Simulation summary

Task: estimate the r2SCAN+rVV10 with HSE06 band edges result for P4₁2₁2 MgAs₄(101) with an Immm Li₂PdO₂(011) overlayer.
Answer: valence offset (film less substrate) -0.989 eV and conduction offset (film less substrate) 0.855 eV